Computed values

At the harmonic transition-state theory on RPBE//rev-vdW-DF2 level, the reaction Ru(EtCp)2* → Ru(cyclo[C(CHCH3)CHCHCHCH])(EtCp)* + H* on Ru(0001) precovered with 3.8 CO per nm² (1.59 nm² surface supercell) (remark: any barrier to entering the layer is left out; may be too fast, as any rise to the separated fragments isn't counted) shows a log₁₀ of the reaction probability per gas-surface collision at 300 °C, without blocking by the layer of -16.1. According to harmonic transition-state theory on r2SCAN+rVV10//rev-vdW-DF2, CH₃CH(CH₃)OH* dissociation to CH₃C(CH₃)OH* and H* on the Mo(110) surface at a Cp precoverage of 2.3 nm⁻² (1.75 nm² surface supercell) (remark: the same calculation in rev-vdW-DF2 missed its lab check on clean surfaces' barriers; any barrier to entering the layer is left out; may be too fast, as any rise to the separated fragments isn't counted) has a log₁₀ of the reaction probability per gas-surface collision at 300 °C, without blocking by the layer of -4.4. According to harmonic transition-state theory on r2SCAN+rVV10//rev-vdW-DF2, the reaction Rh(Me-amd)(CO)2* → Rh(CH3NC(CH3)NCH2)(CO)2* + H* on Rh(111) precovered with 5.1 C2H5 per nm² (1.57 nm² cell, Me-amd: N,N'-dimethylacetamidinate) (remark: the same calculation in rev-vdW-DF2 missed its lab check on clean surfaces' barriers; any barrier to entering the layer is left out; the slab's lower magnetic state isn't used; may be too fast, as any rise to the separated fragments isn't counted) has a log₁₀ of the reaction probability per gas-surface collision at 300 °C, without blocking by the layer of 0.0.